DFT results

| compound | space group | case | method | result |
|---|---|---|---|---|
| tetragonal ordered Sn$_{0.75}$Si$_{0.25}$ | P$\bar{4}$m2, #115 | uniaxial [110] strain of -0.8% | GFN1-xTB (tight binding) | strain energy 0.246 meV per atom; uniaxial tensile stress (negative in compression) -0.319 GPa |
| tetragonal ordered Ta$_{0.5}$Nb$_{0.5}$Co$_3$ | P4/mmm, #123 | under uniaxial strain of +2% in the [100] direction, other dimensions fixed | MACE-MPA-0 (machine-learned potential) | strain energy 4.976 meV per atom; uniaxial tensile stress (negative in compression) 6.434 GPa |
| orthorhombic Ti$_3$Pt$_2$CuAl$_6$ | Imm2, #44 | +2% (010) biaxial strain | PET-OMAD-S (machine-learned potential) | strain energy 6.791 meV per atom; ⟨σ$_∥$⟩ (tension positive) 3.596 GPa |
| BO$_2$N | - | two-dimensional structure, +1% in-plane uniaxial strain perpendicular to the shortest lattice vector, other dimensions fixed | SevenNet-0 (machine-learned potential) | strain energy 0.583 meV per atom; uniaxial membrane stress (negative in compression) 1.069 N/m |
| monoclinic ordered Zr$_{0.5}$Ti$_{0.5}$O$_2$ | P2$_1$, #4 | uniaxial [010] strain of -3% | LDA | strain energy 8.565 meV per atom; uniaxial tensile stress (negative in compression) -8.531 GPa |
| γ-InSe | - | +1% (0001) biaxial strain | PBE+D3(BJ) | strain energy 1.321 meV per atom; ⟨σ$_∥$⟩ (tension positive) 0.717 GPa |
| trigonal ordered In$_{0.25}$Ga$_{0.75}$N | P3m1, #156 | +0.5% (0001) biaxial strain | GGA-PBEsol | strain energy 0.606 meV per atom; ⟨σ$_∥$⟩ (tension positive) 1.739 GPa |
| rhombohedral ordered Ga$_{1.5}$Al$_{0.5}$O$_3$ | R3, #146 | uniaxial [11$\bar{2}$0] strain of +2.4% | SevenNet-l3i5 (machine-learned potential) | strain energy 4.726 meV per atom; uniaxial tensile stress (negative in compression) 6.489 GPa |
| alpha-BeO | - | uniaxial [11$\bar{2}$0] strain of +2% | GGA-PBEsol | strain energy 3.083 meV per atom; uniaxial tensile stress (negative in compression) 7.371 GPa |
| InGaSeTe | R3m | -1% biaxial strain in the (0001) plane | PBE+D3(BJ) | strain energy 1.419 meV per atom; ⟨σ$_∥$⟩ (tension positive) -0.733 GPa |
| HfZr3O8 | Amm2 | +0.5% uniaxial strain along [100] | GGA-PBEsol | strain energy 0.195 meV per atom; uniaxial tensile stress (negative in compression) 1.238 GPa |
| Ga2TeSe | - | sheet, +2% uniaxial strain along a shortest lattice vector, other dimensions held | GGA-PBE | strain energy 2.309 meV per atom; uniaxial membrane stress (negative in compression) 1.154 N/m |